Computed values

Sc5Ge3 (P6_3/mcm, hexagonal), at T = 600 K | r2SCAN | frequency below which phonons contribute 50% of κ_L: 82 cm^-1 | frequency below which phonons contribute 90% of κ_L: 187 cm^-1
Sr2CoRhO6 (C2/m, monoclinic), at T = 300 K | r²SCAN+U | frequency below which phonons contribute 50% of κ_L: 88 cm^-1 | frequency below which phonons contribute 90% of κ_L: 319 cm^-1
CaMg2S3 (P-3m1, trigonal), at T = 600 K | r2SCAN | frequency below which phonons contribute 50% of κ_L: 121 cm^-1 | frequency below which phonons contribute 90% of κ_L: 244 cm^-1
TaSbO5 (C2/c, monoclinic), at T = 300 K | r2SCAN | frequency below which phonons contribute 50% of κ_L: 103 cm^-1 | frequency below which phonons contribute 90% of κ_L: 301 cm^-1